DFT results

Cu7In (Fm-3m)
functional: LDA
formation energy: 0.0 eV/atom

C2H4P4 (Cc)
functional: r2SCAN+D3(BJ)
formation energy: 0.1 eV/atom

As6In7N (R3m)
functional: GGA-PBEsol
formation energy: -0.1 eV/atom

K2N4TiW (I-4)
functional: MACE-MPA-0 (machine-learned potential)
formation energy: -0.9 eV/atom

Mn2NRh (P-6m2)
functional: RPA@PBEsol
remark: doubtful: it includes the strain energy of another functional's geometry
formation energy: -0.2 eV/atom

Ag4Br5Cu (R3m)
functional: GGA-PBEsol
formation energy: -0.4 eV/atom

Ca4ClIP2 (R-3m)
functional: GGA-PBEsol
formation energy: -1.6 eV/atom

As2BaNb2O9 (I4/mmm)
functional: r2SCAN+D3(BJ)
formation energy: -2.3 eV/atom

C2GePb (P3m1)
functional: r2SCAN+rVV10
formation energy: 1.0 eV/atom

SrNiSO6 (P312)
functional: r²SCAN
formation energy: -1.6 eV/atom

Pb5SnSe6 (C2/m)
functional: GGA-PBEsol
formation energy: -0.5 eV/atom

Ge2NiPd2Ti (P-4m2)
functional: rMS-RPBEl
remark: doubtful: it includes the strain energy of another functional's geometry
formation energy: -0.4 eV/atom

Ni2Fe2Co2Pd (Pm), Pm order with 42% unlike pairs
functional: GGA-PBEsol
formation energy: 0.1 eV/atom

MoPt (Pmma)
functional: LDA
remark: doubtful: it includes the strain energy of another functional's geometry
formation energy: -0.4 eV/atom

AsGaIn3N3 (P3m1)
functional: PET-MAD-S 1.6 (machine-learned potential)
formation energy: -0.1 eV/atom

AgAuCaGeS4 (C2)
functional: r²SCAN
formation energy: -0.8 eV/atom

AsScTi2 (Cmcm)
functional: WC
remark: doubtful: it includes the strain energy of another functional's geometry
formation energy: -0.7 eV/atom

La2TiZnSb2O2 (P-4m2)
functional: r²SCAN
formation energy: -2.0 eV/atom

Pb5S2Te4Zn (Cm)
functional: GGA-PBEsol
formation energy: -0.3 eV/atom

ordered Sn0.5Ge0.5Se (C2/m)
functional: TM
formation energy: -0.3 eV/atom

Nb10Mo (C2/m)
functional: MACE-MPA-0 (machine-learned potential)
formation energy: 0.0 eV/atom

C8H10N2Se6 (P1)
functional: MS1
remark: doubtful: it includes the strain energy of another functional's geometry
formation energy: 0.2 eV/atom

Co2CrMn5Mo4 (C2/m)
functional: mBEEF
remark: doubtful: it includes the strain energy of another functional's geometry
formation energy: 0.2 eV/atom

CuLa3S7Zr (P63)
functional: r²SCAN
formation energy: -2.1 eV/atom